DFT results

Dy-Cu-Ga compound DyCuGa3 (I-4m2)
functional: r²SCAN, for the best-conducting or the mean polarisation
remark: above a zero of ε1 at 0.89 eV that is too damped to count
lowest plasmon energy (best-conducting or mean polarization): 14.65 eV

MgNi3Si2 (magnesium nickel silicide) (P6_3/mmc)
functional: DFT-PBEsol
calculated band gap E_g: 0.00 eV